Calculations on CaCdPH (space group R-3m) with DFT-r2SCAN yield a G_H of 38.57 GPa, an aggregate Young's modulus Y (VRH) of 93.97 GPa, an elastic stiffness constant C11 of 117.8 GPa, an elastic stiffness constant C12 of 38.93 GPa and an elastic stiffness constant C13 of 28.38 GPa. Calculations on C16H10HgN4O2 (space group P-1) with DFT (LDA) yield an electron effective mass m* of 1.07 m_0. With DFT-HSE06, we obtain for tetragonal ordered Cs0.5Rb0.5CaBi (space group #99) a theoretical lowest direct bandgap of 1.581 eV and a directional harmonic mean hole mass ⟨1/m_h*⟩⁻¹ of 1.956 m_0. In experiments on ZrSi2 (Cmcm), the Poisson's ratio is 0.22 and the Debye temperature is 678 K. With PET-OMat-S (machine-learned potential), we obtain for hexagonal ZrSi2 (space group #181) an elastic stiffness constant C44 of 63.18 GPa, a ν (Hill average) of 0.237, a polycrystalline longitudinal elastic wave velocity v_l of 6.769 km s⁻¹, a S-wave velocity of the polycrystalline material of 3.976 km s⁻¹ and a Θ_D (elastic) of 512.5 K. Calculations on rhombohedral Sc2InSe (space group #166) with OFR2 yield a D(E) averaged from about 0.2 eV below to about 0.2 eV above E_F of 0.554 states/eV per atom and an average electron speed at the Fermi level of 3.846 10⁵ m/s. With DFT-PBEsol, we obtain for hexagonal HfNi7 (space group #187) (+1.2% shear strain between [1-100] and [0001]) a D(E) averaged from about 0.2 eV below to about 0.2 eV above E_F of 1.544 states/eV per atom, a degree of spin polarisation around E_F of -42.76 %, a highest spin moment of any atom of 0.322 Bohr magnetons, a strain-induced change in total energy of 0.321 meV/atom and a stress in shear of 0.756 GPa. With AM05, we obtain for CuCAsS (space group R3m) a cell volume per atom of 20.2 Å³ per atom. Calculations on orthorhombic Ca2ZrSnO6 (space group #25) with DFT-HSE06 yield an electron effective mass m* of 0.41 m_0. With DFT-PBEsol, we obtain for hexagonal SiAs2O7 (space group #176) a cell volume per atom of 13.0 Å³ per atom. With DFT-r2SCAN, we obtain for orthorhombic FePd2PtNi4 (space group #47) an incompressibility of 206 GPa. With rev-vdW-DF2, we obtain for Po3As2 (space group R-3m) a cell volume per atom of 30.2 Å³ per atom. Calculations on orthorhombic Sr2BiPO6 (space group #36) with DFT-HSE06 yield a theoretical lowest direct bandgap of 4.436 eV. With N12, we obtain for trigonal Co3PdNi2 (space group #156) (remark: doubtful: it includes the strain energy of another functional's geometry) a formation enthalpy of 0.08 eV per atom. Calculations on orthorhombic SrPdS2O (space group #63) with DFT-PBEsol yield a cell volume per atom of 18.1 Å³ per atom. Calculations on UO3 (space group P212121) (+3.6% shear strain between [100] and [010]) with DFT-r2SCAN (remark: without LO-TO splitting) yield a highest phonon wavenumber at q = 0 (without LO–TO splitting) of 799 1/cm. Calculations on monoclinic ordered Hf0.5Zr0.5Si2C3 (space group #8) with QSGW yield a theoretical E_g of 1.24 eV.